Calculated properties

We ran PBEsol+D3(BJ) on Al4N3As (space group Pmm2) and found that its ΔHf is -1.1 eV atom⁻¹.
We ran PET-MAD-S 1.6 (machine-learned potential) on Pt7Al (space group Fm-3m) and found that its ΔHf is -0.3 eV atom⁻¹.